DFT results

## a 3-layer stack of BN in Ab Ca Ab stacking, sites lettered from the bottom, anions in capitals, in an applied vertical field D/ε0, positive upward, atoms held fixed
HSE06 on r2SCAN+rVV10 geometries results
remark: not checked against measurements
electronic contribution to the vertical polarizability per unit area over ε_0 (field derivative of the potential step): 6.05 Å

## a 3-layer stack of WSe2 in AbA BcB CaC stacking, sites lettered from the bottom, anions in capitals, in an applied vertical field D/ε0, positive upward, atoms held fixed
HSE06 on r2SCAN+rVV10 geometries results
remark: not checked against measurements
electronic contribution to the vertical polarizability per unit area over ε_0 (field derivative of the potential step): 16.50 Å

## bilayer MoSi₂N₄ in the parallel AbBcBbA BcCaCcB configuration, sites lettered from the bottom, anions in capitals, in an applied vertical field D/ε0, positive upward, atoms held fixed
r2SCAN+rVV10 results
remark: not checked against measurements
electronic contribution to the vertical polarizability per unit area over ε_0 (field derivative of the potential step): 15.39 Å

## 4-monolayer MoS₂ film in the AbA/BcB/CaC/AbA configuration, sites lettered from the bottom, anions in capitals, in an applied vertical field D/ε0, positive upward, atoms held fixed
rev-vdW-DF2 results
remark: not checked against measurements
electronic contribution to the vertical polarizability per unit area over ε_0 (field derivative of the potential step): 20.95 Å

## AbBcA BaCcB-stacked bilayer In₂S₃ (α-In₂Se₃ structure) with the tetrahedral sides facing outward, sites lettered from the bottom, anions in capitals, in an applied vertical field D/ε0, positive upward, atoms held fixed
HSE06 on r2SCAN+rVV10 geometries results
remark: not checked against measurements
electronic contribution to the vertical polarizability per unit area over ε_0 (field derivative of the potential step): 15.27 Å

## van der Waals stack of 4 MoSe₂ monolayers arranged as AbA/BcB/AbA/BcB, sites lettered from the bottom, anions in capitals, in an applied vertical field D/ε0, positive upward, atoms held fixed
r2SCAN+rVV10 results
remark: not checked against measurements
electronic contribution to the vertical polarizability per unit area over ε_0 (field derivative of the potential step): 22.35 Å

## 3-layer InSe with AbbA BccB CaaC stacking, sites lettered from the bottom, anions in capitals, in an applied vertical field D/ε0, positive upward, atoms held fixed
r2SCAN+rVV10 results
remark: not checked against measurements
electronic contribution to the vertical polarizability per unit area over ε_0 (field derivative of the potential step): 21.62 Å